Calculations on BaSrTi2O6 in Pm with revTPSS yield a theoretical bandgap of 2.23 eV. Measurements on Ba0.5Sr0.5TiO3 (alloy, Pm-3m) find an optical gap of 3.05 eV (film, spin-coated at 5500 rpm on Si, annealed at 850 C, Tauc plot from reflectance).